crystal & symmetry & case & functional & total spin moment m$_s$ of the cell [μB] & maximum spin magnetic moment on a single atom [μB] \\
\hline
HfO$_4$Zr & Pc & substitutional Cu impurity at the Zr site ($\mathrm{Cu_{Zr}}$), sublattice concentration 1/4 & GGA-PBEsol & 0.999 & 0.377 \\